H interstitial defect in amorphous InGaZnO4, 168-atom model no. 1 by HSE06 (relaxed in HSE06) + transition-state theory with r²SCAN prefactors (remark: a learned potential made the glass; the activation energy is too high, to judge by measurements; the highest saddle's energy is only estimated) -> log10 of the defect's diffusivity in cm²/s (charge +1, at 100 °C) -18.3, log10 of the defect's diffusivity in cm²/s (charge +1, at 200 °C) -14.5, log10 of the defect's diffusivity in cm²/s (charge +1, at 300 °C) -12.0, log10 of the defect's diffusivity in cm²/s (charge +1, at 400 °C) -10.2
cyclo[C(C(C)(CH2))CCHC(CH3)(O)CHCH]* → cyclo[C(C(C)(CH2))CCC(CH3)(O)CHCH]* + H* on Ru(10-11) by harmonic transition-state theory on optB88-vdW//rev-vdW-DF2 (remark: the same calculation in rev-vdW-DF2 missed its lab check on barriers) -> log10 of the forward rate constant in s⁻¹ (200 °C) 7.8, log10 of the forward rate constant in s⁻¹ (300 °C) 8.8, log10 of the forward rate constant in s⁻¹ (400 °C) 9.5, log10 of the backward rate constant in s⁻¹ (300 °C, per site at unit coverages) 7.3
amorphous HfO2 with 6.7 OH per nm², dichlorobis(cyclopentadienyl)hafnium adsorbed on a full inhibitor layer of aniline (bound by aniline + OH* → C6H6N* + H2O; 4.2 per nm²), 1.19 nm² cell, gas at 10 Pa by transition-state theory on optB88-vdW//r²SCAN+rVV10 (remark: not checked against measurements; one patch of a glass that a learned potential made; with estimated vibrations) -> log10 of the equilibrium fractional coverage by the intact molecule, ignoring reactions (250 °C) -6.0
beta-trisilicon tetranitride, Ge replacing N (GeN), on N bonded to 3 Si at 1.73 Å on average, magnetization 0 μB per cell at charge +1 and 1 μB per cell at charge 0 by r²SCAN (remark: one charge is never the lowest (negative U); this method missed its lab check) -> transition level above valence band (+1/0) 2.75 eV, transition level below conduction band (+1/0) 2.24 eV
sp²-bonded amorphous BN, reaction B-N + NH3 → B-NH2 + H-N of one molecule with one B-N bond, one typical site with d(B–N) = 1.47 Å, CN(attacked B) = 3 N, CN(leaving N) = 3 B, ∠B–N–B = 110° and 122° to this bond, no molecule present yet by r²SCAN+rVV10 (remark: the glass is a bond-switching model) -> Bader charge of the attacked B 2.27 e, Bader charge of the leaving N -2.25 e
gaseous ReC5O5 in the saturated vapor over solid Re2(CO)10, molecular crystal, space group C2/c, 2 formula units per primitive cell by r²SCAN-D4//rev-vdW-DF2 (remark: the same calculation in rev-vdW-DF2 missed its lab check on differences between like compounds; melting and decomposition are ignored; this method overstates metal-organics' vapor pressures, on average over tenfold) -> mole fraction (at the temperature where the vapor pressure is 1 Torr) 3.2e-11
LuPb3 (#221), cell and coordinates from the r²SCAN meta-GGA by HSE06 + Boltzmann transport with a constant mean free path (remark: the same calculation in r2SCAN missed its lab check) -> apparent carrier density from the size of the mean Hall coefficient at 295 K 2.50 ×10²² cm⁻³, Hall mobility at 295 K per nm of mean free path 2.55 cm²/(V s)
gas-phase DEA reaction CrBr3 + e⁻ → CrBr2 + Br⁻ by r²SCAN-D4//ωB97X-D3(BJ) (remark: not checked against measurements) -> thermochemical threshold energy at 0 K -0.65 eV
Pbcn ZrO2 (011) slab in vacuum (12 cation layers), Miller indices referred to a 5.0 × 5.6 × 5.2 Å cell, clean surface by r²SCAN on r²SCAN+rVV10 geometries (remark: not checked against measurements; the Pbcn crystal isn't quite a minimum; the film left that phase as it relaxed, and what it became depends on the search) -> excess energy per surface area (mean of both faces, relative to the crystal) 1.566 J/m², energy relative to the bulk monoclinic (P21/c) phase 439.0 meV per cation, magnitude of the difference between its faces' vacuum levels 0.01 eV
isolated neutral Sb–Ta diatomic system, zero of energy at infinitely separated atoms, lowest electronic state obtained by scalar-relativistic ωB97M-V (remark: not checked against measurements; lacks spin-orbit coupling, which matters here) -> interaction energy (1.8 Å apart) 8.732 eV, interaction energy (2 Å apart) 1.567 eV, interaction energy (2.2 Å apart) -1.319 eV, interaction energy (2.4 Å apart) -2.071 eV
Tb-substituted m-phase Hf0.5Zr0.5O2 (P21/c) with a Tb cation fraction of 12.5% and a compensating O-vacancy fraction of 3.12%, σ = 0, single SQS configuration, Hf14Zr14Tb4O62 by GGA-PBEsol (remark: not checked against measurements) -> mean optical permittivity 4.98
Mo (Im-3m), V on Mo's site at the 1/2⟨111⟩ screw dislocation, Burgers vector 1/2⟨111⟩, line along ⟨111⟩, one defect per 8.1 Å of line by r²SCAN on PBEsol geometries (remark: this method missed its lab check in other metals; only the best place tried, as it's hardly bound or is repelled) -> binding energy to the dislocation (positive if they attract) 0.04 eV